A Ga atom (bonded to 4 O; to 5 O without the defect; 2.29 Å from the defect) at an O vacancy (charge 0; the missing O was bonded to 3 Ga; nearest metals Ga at 1.4 Å, Ga at 1.6 Å, Ga at 2.3 Å, Ga at 3.1 Å and Ga at 3.6 Å) in non-crystalline Ga2O3 was studied in r²SCAN (remark: such values missed their lab check; a learned potential made the glass), where its quadrupole coupling C_Q of ⁷¹Ga equals 19.2 MHz and its field-gradient asymmetry η equals 0.52.
A Ga atom (bonded to 4 O at 1.81 to 1.84 Å) in amorphous In-Ga oxide (In:Ga = 1:5) (defect-free, quenched sample 6) was studied in r²SCAN (remark: such values missed their lab check; a learned potential made the glass), where its quadrupole coupling C_Q of ⁷¹Ga equals -6.9 MHz and its field-gradient asymmetry η equals 0.36.
A Ga atom (bonded to 6 O; to 5 O without the defect; 3.97 Å from the defect) at interstitial H (charge -1; as a hydroxyl; nearest metals Ga at 2.4 Å, Ga at 2.5 Å, Ga at 2.5 Å, Ga at 2.6 Å and Zn at 2.6 Å) in amorphous GaZnO_x (Ga/Zn = 5/1) was studied in r²SCAN (remark: such values missed their lab check; a learned potential made the glass; metals trap two of the electrons; includes a lasting rearrangement of the glass), where its quadrupole coupling C_Q of ⁷¹Ga equals -16.6 MHz and its field-gradient asymmetry η equals 0.48.
Within HSE06 on r2SCAN geometries, a Ga atom (bonded to 4 O at 1.82 to 1.89 Å) in amorphous In-Ga oxide (In:Ga = 1:2) (defect-free, quenched sample 3) (remark: such values missed their lab check; a learned potential made the glass) is found to have a quadrupole coupling C_Q of ⁷¹Ga of 20.7 MHz.